Simulation summary

Task: estimate the r²SCAN+U result for PbMnTeO₆ [P312].
Answer: net magnetic moment μ 0.00 Bohr magnetons per atom

Task: estimate the DFT-r2SCAN result for Ti8CdB14Sb [P3m1].
Answer: net magnetic moment μ 0.00 Bohr magnetons per atom

Task: estimate the DFT-r2SCAN result for CsCa₂W₂ReO₁₂ [C2/c].
Answer: net magnetic moment μ 0.00 Bohr magnetons per atom

Task: estimate the DFT-r2SCAN result for Ca₄As₂Se [I4̄2d].
Answer: net magnetic moment μ 0.00 Bohr magnetons per atom

Q: What does DFT-r2SCAN give for TCP [P1̄]?
A: The net magnetic moment μ is 0.00 Bohr magnetons per atom.

Q: What does r²SCAN+rVV10 give for ordered W₀.₅Mo₀.₅Te₂ [Pmmn]?
A: The net magnetic moment μ is 0.00 Bohr magnetons per atom.

Task: estimate the r²SCAN+U+rVV10 result for MnAs₂O₄ [P2₁/c].
Answer: net magnetic moment μ 0.00 Bohr magnetons per atom

Task: estimate the r²SCAN+rVV10 result for Rb₂CaH₂F₂ [I4/mmm].
Answer: net magnetic moment μ 0.00 Bohr magnetons per atom